Calculated properties

* Bi$_2$O$_2$Se (I4/mmm), +1.5% shear strain between [100] and [001]: LDA energy relative to the unstrained structure 0.239 meV per atom, shear stress component 0.285 GPa
* TiB (Pnma), +1% biaxial strain in the (001) plane: PET-MAD-S 1.6 (machine-learned potential) energy relative to the unstrained structure 2.723 meV per atom, average in-plane stress (tensile positive) 4.038 GPa
* NiPtIr$_2$Si$_4$ (Pm), -3% biaxial strain in the (100) plane, other dimensions held: SevenNet-0 (machine-learned potential) energy relative to the unstrained structure 30.31 meV per atom, average in-plane stress (tensile positive) -12.16 GPa
* SnSi$_7$ (P$\bar{4}$3m), +1% biaxial strain in the (001) plane: GFN1-xTB (tight binding) energy relative to the unstrained structure 1.654 meV per atom, average in-plane stress (tensile positive) 1.154 GPa
* Al2NP (R3m), +2% uniaxial strain along [1-100]: PBEsol energy relative to the unstrained structure 2.140 meV per atom, uniaxial stress (tension positive) 2.656 GPa
* MgCo6P4 (P-6m2), -1% uniaxial strain along [0001]: PET-OMAD-S (machine-learned potential) energy relative to the unstrained structure 0.797 meV per atom, uniaxial stress (tension positive) -2.272 GPa
* ReMo$_2$TaS$_8$ (Pmm2), -1.5% biaxial strain in the (010) plane: PET-OMAD-S+D3(BJ) (machine-learned potential) energy relative to the unstrained structure 7.170 meV per atom, average in-plane stress (tensile positive) -4.707 GPa
* TiHfZr$_2$O$_8$ (P1), +1% biaxial strain in the (100) plane: LDA energy relative to the unstrained structure 2.462 meV per atom, average in-plane stress (tensile positive) 3.885 GPa
* cubic CsPbF3 (Pm-3m), -1.5% biaxial strain in the (001) plane: PET-OMAD-S (machine-learned potential) energy relative to the unstrained structure 3.370 meV per atom, average in-plane stress (tensile positive) -1.671 GPa
* Cs2AgYCl6 (Fm-3m), +2% biaxial strain in the (001) plane: PBEsol energy relative to the unstrained structure 2.562 meV per atom, average in-plane stress (tensile positive) 0.699 GPa
* GaAl7 (Cmmm), -2% uniaxial strain along [010]: MACE-MPA-0 (machine-learned potential) energy relative to the unstrained structure 1.474 meV per atom, uniaxial stress (tension positive) -1.457 GPa
* Co$_3$Ir$_2$ (Immm), -0.75% biaxial strain in the (001) plane: CHGNet 0.3.0 (machine-learned potential) energy relative to the unstrained structure 1.421 meV per atom, average in-plane stress (tensile positive) -2.569 GPa
* HfZnCu$_2$S$_4$ (I$\bar{4}$), +2% uniaxial strain along [110], other dimensions held: PET-OMAD-S (machine-learned potential) energy relative to the unstrained structure 2.594 meV per atom, uniaxial stress (tension positive) 2.188 GPa
* Pb$_3$Sn$_3$Si$_2$ (P3m1), +2% uniaxial strain along [1-100]: PBE energy relative to the unstrained structure 2.116 meV per atom, uniaxial stress (tension positive) 0.946 GPa
* Ba$_3$BPO$_3$ (P6$_3$/mmc), +2% biaxial strain in the (0001) plane: PET-MAD-S 1.6+D3(BJ) (machine-learned potential) energy relative to the unstrained structure 6.260 meV per atom, average in-plane stress (tensile positive) 2.292 GPa
* monoclinic ZrO$_2$ (P2$_1$/c), +3% biaxial strain in the (001) plane, other dimensions held: PET-MAD-S 1.6 (machine-learned potential) energy relative to the unstrained structure 30.92 meV per atom, average in-plane stress (tensile positive) 12.93 GPa
* hcp Al (P63/mmc), +0.5% biaxial strain in the (0001) plane: EAM (force field) energy relative to the unstrained structure 0.378 meV per atom, average in-plane stress (tensile positive) 0.703 GPa
* Mg3FeSi2O8 (Pmc21), +2% biaxial strain in the (001) plane: r2SCAN (remark: doubtful) energy relative to the unstrained structure 7.162 meV per atom
* In$_6$PAs$_4$Sb (Pm), -2% biaxial strain in the (001) plane: r2SCAN energy relative to the unstrained structure 8.974 meV per atom, average in-plane stress (tensile positive) -2.517 GPa
* ordered InGa0.5Al0.5Se3 (No. 146), uniaxially strained by +3% along [0001], zero transverse strain: PBE energy relative to the unstrained structure 6.231 meV per atom, uniaxial stress (tension positive) 2.759 GPa
* BC8 Si, +1% biaxial strain in the (001) plane: SCC-DFTB (tight binding) energy relative to the unstrained structure 2.522 meV per atom, average in-plane stress (tensile positive) 2.142 GPa
* TiSi$_6$C$_7$ (R3m), -0.75% uniaxial strain along [0001]: PET-OMat-S (machine-learned potential) energy relative to the unstrained structure 0.862 meV per atom, uniaxial stress (tension positive) -3.404 GPa
* AlSc$_3$Y$_2$N$_6$ (P3m1), +1.5% biaxial strain in the (0001) plane: LDA energy relative to the unstrained structure 7.066 meV per atom, average in-plane stress (tensile positive) 6.621 GPa
* GaIn$_2$Se$_3$ (C2/m), -3% biaxial strain in the (001) plane: LDA energy relative to the unstrained structure 9.185 meV per atom, average in-plane stress (tensile positive) -1.953 GPa
* Co$_3$IrSi$_4$ (R3), +3% shear strain between [0001] and [1-100]: GFN1-xTB (tight binding) energy relative to the unstrained structure 2.359 meV per atom, shear stress component 2.051 GPa
* beta-BiI, +1.5% uniaxial strain along [100]: PET-OMat-S+D3(BJ) (machine-learned potential) energy relative to the unstrained structure 0.368 meV per atom, uniaxial stress (tension positive) 0.192 GPa
* In$_5$P$_4$Sb (I$\bar{4}$m2), +1% uniaxial strain along [100]: PBEsol energy relative to the unstrained structure 0.632 meV per atom, uniaxial stress (tension positive) 0.764 GPa
* PtRu (P4/mmm), -1.6% biaxial strain in the (001) plane: WC (remark: doubtful) energy relative to the unstrained structure 10.36 meV per atom
* TaRuIrCo (Pmmm), +1.6% uniaxial strain along [100]: PET-OMat-S (machine-learned potential) energy relative to the unstrained structure 2.412 meV per atom, uniaxial stress (tension positive) 3.498 GPa
* SnTi$_2$Ba$_3$O$_9$ (P4/mmm), +1.6% biaxial strain in the (100) plane: SevenNet-l3i5 (machine-learned potential) energy relative to the unstrained structure 6.230 meV per atom, average in-plane stress (tensile positive) 4.442 GPa
* AlGa$_4$P$_5$ (Imm2), -1.2% biaxial strain in the (001) plane: GFN1-xTB (tight binding) energy relative to the unstrained structure 2.202 meV per atom, average in-plane stress (tensile positive) -1.340 GPa
* W$_5$Nb$_2$ (C2/m), -1.5% biaxial strain in the (010) plane, other dimensions held: MACE-MPA-0 (machine-learned potential) energy relative to the unstrained structure 18.21 meV per atom, average in-plane stress (tensile positive) -12.33 GPa